When the Ca3SrO4(010) surface [No. 12] (d_slab = 5.2 Å) is calculated with PBE+D3, the electron affinity (EA) is 1.7 eV.

We ran DFT-PBEsol on the GaIn3N4(010) surface [No. 8] (d_slab = 5.2 Å) and found that its electron affinity (EA) is 4.8 eV.

When the Pb3C2Ge(11-20) surface [No. 156] (d_slab = 5.9 Å) is calculated with WC, the electron affinity (EA) is 3.6 eV.

When the Al2AsSb(11-20) surface [No. 156] (d_slab = 10.4 Å) is calculated with DFT-PBEsol, the electron affinity (EA) is 4.0 eV.

We ran rev-vdW-DF2 on the TaNO(001) surface [No. 12] (d_slab = 19.2 Å) and found that its electron affinity (EA) is 4.6 eV.

When a two-dimensional crystal of Bi2SbAsSe3Te3 is calculated with HSEsol (remark: doubtful), the electron affinity (EA) is 4.7 eV.

When the HfCs2Cl6(110) surface [No. 225] (d_slab = 10.9 Å) is calculated with DFT-r2SCAN, the electron affinity (EA) is 3.0 eV.

We ran DFT (LDA) on the SnHgN2(11-20) surface [No. 156] (d_slab = 5.3 Å) and found that its electron affinity (EA) is 5.4 eV.